First-principles data

According to HISS, YNi2In (P6_3/mmc, No. 194) has a density of states within about 0.4 eV of the Fermi level of 0.451 states/eV per atom.
At the DFT (r2SCAN) level, the (100) surface of HfTa4Si3 (I4/mcm, No. 140) (10.0 Å thin film) shows a density of states within about 0.2 eV of the Fermi level of 0.699 states/eV per atom.
At the DFT (r2SCAN) level, ordered Cu2Si0.5Ge0.5 (Imma, No. 74) shows a density of states within about 0.4 eV of the Fermi level of 0.315 states/eV per atom and an energy of mixing from Cu2Ge and Cu2Si in the P4/nmm structure of 5.149 meV/atom.
At the LDA+SOC level, CrAl12 (Im-3) shows a computed band gap of 0.00 eV.
At the DFT-PBEsol level, a Si dopant on a Sb site (site 3 of 5) in In3Ga3PSb5 (Pm, No. 6) (dopant: Si, 20%) shows a computed gap between filled and empty levels of 0.000 eV.
At the DFT-PBEsol level, Ni4ZnO5 (Immm) (remark: not the ground state; doubtful) shows a volume of 9.0 Å³/atom.
At the DFT (r2SCAN) level, the (010) surface of ScIn2N3 (Immm) (9.3 Å film) shows an ionization energy of 4.23 eV.
At the DFT-PBEsol level, a neutral vacancy on the Mo sublattice (next to 1 Mo, 4 Ta and 3 W) in Ta3W2Mo4 (P-3m1, No. 164) (calculated in a cell of 36 atoms) shows a density of states within about 0.4 eV of the Fermi level of 0.574 states/eV per atom.